Computed values

Formula  Space group  Theory  Inverse range of the screening [Å⁻¹]
trigonal GeSiO4  P3121, #152  a fit to the RPA's screening (on r2SCAN's bands)  1.37
orthorhombic barium metaniobate  Pbam, #55  a fit to the RPA's screening (on r2SCAN's bands)  1.38
tetragonal Ag2CdSiS4  I-42m, #121  a fit to the RPA's screening (on r2SCAN's bands)  1.27
monoclinic zinc diarsenide  P21/c, #14  a fit to the RPA's screening (on r2SCAN's bands)  1.19
rhombohedral ZnInAsTe  R3m, #160  a fit to the RPA's screening (on r2SCAN's bands)  1.16
monoclinic Si2TeS2  Cc, #9  a fit to the RPA's screening (on r2SCAN's bands)  1.12
rhombohedral CdGa4As4S  R3m, #160  a fit to the RPA's screening (on r2SCAN's bands)  1.19
orthorhombic HfZr2N4  Cmcm, #63  a fit to the RPA's screening (on r2SCAN's bands)  1.46
monoclinic La8Nb7VO32  P2, #3  a fit to the RPA's screening (on r2SCAN's bands)  1.39
tetragonal Ca3Ti2O7  I4/mmm, #139  a fit to the RPA's screening (on r2SCAN's bands)  1.42
triclinic AsTeSe2  P1, #1  a fit to the RPA's screening (on r2SCAN's bands)  1.02
Tm2Te4O11  C2/c  a fit to the RPA's screening (on r2SCAN's bands)  1.38
brownmillerite Sr2ScGaO5  -  a fit to the RPA's screening (on r2SCAN's bands)  1.39
baddeleyite-type niobium oxynitride  -  a fit to the RPA's screening (on r2SCAN's bands)  1.49
orthorhombic CaPr2BeO5  Pna21, #33  a fit to the RPA's screening (on r2SCAN's bands)  1.42
orthorhombic Zn2GeSiN4  Pmn21, #31  a fit to the RPA's screening (on r2SCAN's bands)  1.44